Within DFT-PBEsol, the (10-10) surface plane of wurtzite HgTe (16.0 Å film) is found to have a mean distance to the closest neighbouring atom of 2.784 angstrom, a distance between the top and bottom atomic planes of the slab of 13.75 angstrom and a smallest interatomic separation of 2.710 angstrom. Within DFT-PBE, the (11-20) surface plane of AlGaNAs (R3m) (5.4 Å film) is found to have a mean distance to the closest neighbouring atom of 2.020 angstrom, a distance between the top and bottom atomic planes of the slab of 4.581 angstrom and a smallest interatomic separation of 1.816 angstrom.